First-principles data

r2SCAN meta-GGA run on SiGe (F-43m) with B on 6.25% of the Si sites (1.5×10²¹ cm⁻³), ordered alloy, periodic array of neutral dopants, at the undoped r2SCAN lattice, no spin-orbit coupling (remark: the same calculation in HSE06 missed its lab check) finished: calculated doping-induced band gap change between the host-like band edges = -0.020 eV
HSE06 on r²SCAN geometries run on 3C-SiC (F-43m) with Sb on 6.25% of the Si sites (3.0×10²¹ cm⁻³), periodic array of neutral dopants, at the undoped r2SCAN lattice, no spin-orbit coupling (remark: this method missed its lab check) finished: calculated doping-induced band gap change between the host-like band edges = -0.116 eV